With DFT-r2SCAN, we obtain for La3 Pd4 Si4 [Immm] a Drude plasma energy of 3.5 eV, a root mean square electron velocity on the Fermi surface of 0.37 ×10⁶ m/s, a logarithmic average phonon frequency ω<sub>log</sub> of 13 meV, an Allen–Dynes root-mean-square phonon frequency ω<sub>2</sub> of 18 meV, a product λ⟨ω²⟩ of electron-phonon coupling strength and mean-square phonon energy of 240 meV² and a λ-weighted median phonon energy of 12 meV. Calculations on Cu1 Rh2 Si3 Y2 [Amm2] with DFT-r2SCAN yield a Drude plasma energy of 3.9 eV, a root mean square electron velocity on the Fermi surface of 0.50 ×10⁶ m/s, a N_↑(E<sub>F</sub>) + N_↓(E<sub>F</sub>) of 0.39 per eV per atom, an electron-phonon coupling strength of 0.31, a λ<sub>tr</sub> of 0.34 and a λ<sub>tr</sub>-weighted median phonon energy of 17 meV. Calculations on In1 Pd2 Tb2 [P4/mbm] with DFT-r2SCAN yield a Drude plasma energy of 3.8 eV, a root mean square electron velocity on the Fermi surface of 0.49 ×10⁶ m/s, a N_↑(E<sub>F</sub>) + N_↓(E<sub>F</sub>) of 0.49 per eV per atom, an electron-phonon coupling strength of 0.40, a λ<sub>tr</sub> of 0.43 and a λ<sub>tr</sub>-weighted median phonon energy of 9.8 meV. With DFT-r2SCAN, we obtain for Ag1 Zr2 [I4/mmm] a Drude plasma energy of 3.9 eV, a root mean square electron velocity on the Fermi surface of 0.48 ×10⁶ m/s, a logarithmic average phonon frequency ω<sub>log</sub> of 11 meV, an Allen–Dynes root-mean-square phonon frequency ω<sub>2</sub> of 14 meV, a product λ⟨ω²⟩ of electron-phonon coupling strength and mean-square phonon energy of 73 meV² and a λ-weighted median phonon energy of 10 meV. Calculations on In1 Pt5 Si1 [P4/mmm] with DFT-r2SCAN yield a Drude plasma energy of 4.6 eV, a root mean square electron velocity on the Fermi surface of 0.54 ×10⁶ m/s, a logarithmic average phonon frequency ω<sub>log</sub> of 11 meV, an Allen–Dynes root-mean-square phonon frequency ω<sub>2</sub> of 15 meV, a product λ⟨ω²⟩ of electron-phonon coupling strength and mean-square phonon energy of 66 meV² and a λ-weighted median phonon energy of 10 meV. Calculations on Au1 Ba1 Sn3 [I4mm] with PBEsol+SOC yield a Drude plasma energy of 4.3 eV, a root mean square electron velocity on the Fermi surface of 0.89 ×10⁶ m/s, a logarithmic average phonon frequency ω<sub>log</sub> of 8.2 meV, an Allen–Dynes root-mean-square phonon frequency ω<sub>2</sub> of 11 meV, a product λ⟨ω²⟩ of electron-phonon coupling strength and mean-square phonon energy of 39 meV² and a λ-weighted median phonon energy of 8.1 meV. Calculations on tungsten mononitride (WN) [Cm] with DFT-r2SCAN yield a Drude plasma energy of 2.3 eV, a root mean square electron velocity on the Fermi surface of 0.47 ×10⁶ m/s, a N_↑(E<sub>F</sub>) + N_↓(E<sub>F</sub>) of 0.10 per eV per atom, an electron-phonon coupling strength of 0.14, a λ<sub>tr</sub> of 0.16 and a λ<sub>tr</sub>-weighted median phonon energy of 22 meV. With PBEsol+SOC, we obtain for As2 Sc3 Te1 [P6<sub>3</sub>/mmc] a Drude plasma energy of 3.0 eV, a root mean square electron velocity on the Fermi surface of 0.50 ×10⁶ m/s, a N_↑(E<sub>F</sub>) + N_↓(E<sub>F</sub>) of 0.29 per eV per atom, an electron-phonon coupling strength of 0.13, a λ<sub>tr</sub> of 0.16 and a λ<sub>tr</sub>-weighted median phonon energy of 26 meV. Calculations on Sr5 Zn3 [P4/mmm] with DFT-r2SCAN yield a ħω_p,a of 3.9 eV and a c-axis plasma frequency of 3.6 eV. With DFT-r2SCAN, we obtain for Au2 In1 Tb2 [P4/mbm] a Drude plasma energy of 3.8 eV, a root mean square electron velocity on the Fermi surface of 0.44 ×10⁶ m/s, a N_↑(E<sub>F</sub>) + N_↓(E<sub>F</sub>) of 0.69 per eV per atom, an electron-phonon coupling strength of 0.59, a λ<sub>tr</sub> of 0.73 and a λ<sub>tr</sub>-weighted median phonon energy of 6.9 meV. Calculations on Hf2 N3 Y1 [P-3m1] with DFT-r2SCAN yield a Drude plasma energy of 6.8 eV, a root mean square electron velocity on the Fermi surface of 0.95 ×10⁶ m/s, a logarithmic average phonon frequency ω<sub>log</sub> of 29 meV, an Allen–Dynes root-mean-square phonon frequency ω<sub>2</sub> of 40 meV, a product λ⟨ω²⟩ of electron-phonon coupling strength and mean-square phonon energy of 970 meV² and a λ-weighted median phonon energy of 24 meV. With DFT-r2SCAN, we obtain for BaAu5 [P6/mmm] a ħω_p,a of 4.5 eV and a c-axis plasma frequency of 7.4 eV. With DFT-r2SCAN, we obtain for Rh4 Y3 Zr1 [P4/mmm] a ħω_p,a of 3.6 eV and a c-axis plasma frequency of 5.0 eV. Calculations on Nb6 Zn7 [R-3m] with DFT-r2SCAN yield a ħω_p,a of 2.0 eV and a c-axis plasma frequency of 2.7 eV. Calculations on La1 Sn1 Zn1 [P6<sub>3</sub>/mmc] with DFT-r2SCAN yield a Drude plasma energy of 1.5 eV, a root mean square electron velocity on the Fermi surface of 0.40 ×10⁶ m/s, a N_↑(E<sub>F</sub>) + N_↓(E<sub>F</sub>) of 0.15 per eV per atom, an electron-phonon coupling strength of 0.11, a λ<sub>tr</sub> of 0.11 and a λ<sub>tr</sub>-weighted median phonon energy of 13 meV. Calculations on Mg2Ni3Si [R-3m] with DFT-r2SCAN yield a Drude plasma energy of 3.8 eV, a root mean square electron velocity on the Fermi surface of 0.43 ×10⁶ m/s, a N_↑(E<sub>F</sub>) + N_↓(E<sub>F</sub>) of 0.38 per eV per atom, an electron-phonon coupling strength of 0.16, a λ<sub>tr</sub> of 0.18 and a λ<sub>tr</sub>-weighted median phonon energy of 23 meV.